Computed values

At the DFT (LDA) level, Ca2InSn [P4/mmm, tetragonal] (remark: doubtful) shows a mean Fermi speed of 6.756 10⁵ m/s.
At the DFT (r2SCAN) level, hcp Pt shows a mean Fermi speed of 3.958 10⁵ m/s.
According to DFT (LDA), CuPt3 [I4/mmm, tetragonal] (remark: doubtful) has a mean Fermi speed of 2.579 10⁵ m/s.
At the WC level, B19 VPt [Pmma] shows a mean Fermi speed of 3.232 10⁵ m/s.
According to DFT (r2SCAN), YGa [Cmcm] (remark: doubtful) has a mean Fermi speed of 2.857 10⁵ m/s.
According to hybrid DFT (HSE06), AuCuSnZr [F-43m, cubic] (remark: doubtful) has a mean Fermi speed of 5.117 10⁵ m/s.
At the hybrid DFT (HSE06) level, CuInSn2 [P4/mmm, tetragonal] (remark: doubtful) shows a mean Fermi speed of 11.44 10⁵ m/s.
At the DFT-PBEsol level, VAu [P4/nmm] (remark: doubtful) shows a mean Fermi speed of 2.361 10⁵ m/s.
At the HSEsol level, GaNb [Cmcm, orthorhombic] (biaxial ε_∥ = -0.5%, (010) plane) shows a mean Fermi speed of 4.956 10⁵ m/s, a ΔE vs. the undeformed cell of 0.863 meV/atom and an average in-plane normal stress (+ tensile, − compressive) of -1.792 GPa.
According to DFT-PBEsol, AgIn3 [P4/mmm, tetragonal] has a mean Fermi speed of 10.24 10⁵ m/s, a directionally averaged bare plasma frequency of 8.435 eV, a basal-plane Drude plasma energy ħω_p of 9.018 eV, a c-axis Drude plasma frequency of 7.126 eV, a direction-averaged resistivity scaling figure of merit (ρ_0λ) of 9.195 10⁻¹⁶ Ω m² and a product of resistivity and electron mean free path in the ab plane of 8.249 10⁻¹⁶ Ω m².
At the rSCAN level, ordered Sr0.5Ca0.5F [R-3m, rhombohedral] (remark: doubtful) shows a mean Fermi speed of 2.852 10⁵ m/s.
According to WC, AuInNiPd [Pmmm, orthorhombic] (biaxial ε_∥ = -1%, (001) plane) (remark: doubtful) has a mean Fermi speed of 4.028 10⁵ m/s.